Simulation summary

thermal ALD of NiSi on Ni/Si-terminated NiSi(010) (axes b < a < c) from Ni(CH2CHCH2)Cp, then SiHCl3, then H2, doses: 10 Pa for 2 s then 100 Pa for 10 s then 100 Pa for 10 s, with 5 s purges by a mean-field microkinetic model on rev-vdW-DF2 (worse than guessing on published processes) (remark: this model missed its lab check; growth from the precursor alone may be false; the precursor already loosens a ligand as it lands; the model has no sink for the precursor's carbon, so any that stays limits growth; some by-products' volatility is assumed; saturation is unsure, as dense layers rebuild the surface; no growth of NiSi, with solid C favoured; that may be false, as this functional puts deposition too far uphill; not yet steady; a gap in growth may be false, as a full layer can jam in the model) → net Ni deposition per ALD cycle at 300 °C 0.064 atoms/nm², net Si deposition per ALD cycle at 300 °C 0.031 atoms/nm²
thermal ALD of nickel films on Ni(111) from NiCl$_{2}$, with HCOOH as the second reactant, doses: 10 Pa for 2 s then 100 Pa for 10 s, with 5 s purges by a mean-field microkinetic model on optB88-vdW//rev-vdW-DF2 (worse than guessing on published processes) (remark: this model missed its lab check; growth may be false or begin too cold, as the functionals may put it too far downhill; no growth of Ni) → net Ni deposition per ALD cycle at 100 °C 0.00 atoms/nm², net Ni deposition per ALD cycle at 200 °C 0.087 atoms/nm²